DFT results

r2SCAN gives LiTi₂O₄ in C2/m, no. 12 a bulk modulus of 170 GPa.
r2SCAN+rVV10 predicts that InSbS₄ in P2/m, no. 10 has a bulk modulus of 35 GPa.
r2SCAN predicts that Ba2Bi3 in Immm has a bulk modulus of 35 GPa.
r2SCAN gives Y₃PtGe₂ in Pnma, no. 62 a bulk modulus of 83 GPa.